Calculated properties

At the PET-OMat-S (machine-learned potential) level, CdZnW2O8 (space group P2, monoclinic) (uniaxial strain ε = +1.5% along [010]) shows an energy relative to the unstrained cell of 0.849 meV/atom and a uniaxial stress, positive in tension of 1.383 GPa.